First-principles data

melt-quenched amorphous SiOxNy (O:N = 83:17) by r2SCAN+rVV10 (remark: a learned potential made the glass; the cells have voids) → high-frequency dielectric constant 2.44, static dielectric constant κ 4.57